Calculated properties

compound & space group & system & functional & remark & result & expt. \\
\hline
cassiterite (SnO$_2$) & - & +3% shear deformation between [001] and [110] & HSEsol & - & calculated minimum vertical band gap 2.666 eV & unstrained SnO2 (P42/mnm): band gap 3.6 eV (bulk) \\
BSi$_2$P & I-42d, tetragonal & - & DFT (PBEsol) & - & calculated minimum vertical band gap 0.229 eV & - \\
Ba$_2$TiSnO$_6$ & Fm-3m, cubic & at 1.5 GPa & CAM-B3LYP & - & calculated minimum vertical band gap 7.969 eV & - \\
CdIn$_2$S$_4$ & I-42m, tetragonal & +1.5% shear deformation between [001] and [100] & DFT (r2SCAN) & - & calculated minimum vertical band gap 1.793 eV & unstrained CdIn2S4 (Fd-3m): smallest direct gap 2.62 eV (300 K, absorption) \\
YAlF$_6$ & Fm-3m, cubic & (001)-plane biaxial strain: +3%, cell clamped out of plane & HISS & - & calculated minimum vertical band gap 10.36 eV; E$_{strain}$ 22.30 meV per atom; average in-plane stress (σ$_{xx}$ + σ$_{yy}$)/2 (tensile > 0) 7.025 GPa & - \\
Sb$_2$O$_5$ & Fdd2, orthorhombic & (001)-plane biaxial strain: +2%, cell clamped out of plane & CAM-B3LYP+SOC & - & calculated minimum vertical band gap 5.391 eV & - \\
LiNaNb2O6 & Pmm2 & - & TPSSh & - & calculated minimum vertical band gap 2.937 eV & - \\
CaBeSi$_2$As$_4$ & I-4, tetragonal & - & r²SCAN+rVV10 & - & calculated minimum vertical band gap 1.142 eV & - \\
MgHg$_6$Se$_5$Te$_2$ & R3m, rhombohedral & - & r²SCANh+SOC & doubtful: the gap is so narrow that the bands may be crossed or inverted & calculated minimum vertical band gap 0.118 eV & - \\
Pb$_2$SnS$_2$Te & P3m1, trigonal & - & hybrid DFT (HSE06) & - & calculated minimum vertical band gap 0.684 eV & - \\
Sr$_2$ZnO$_2$Cl$_2$ & C2/m, monoclinic & - & DD-r²SCANH & - & calculated minimum vertical band gap 7.233 eV & - \\
NaBaAgSnS4 & I-4 & at 1 GPa & DFT (PBEsol) & - & calculated minimum vertical band gap 1.527 eV & - \\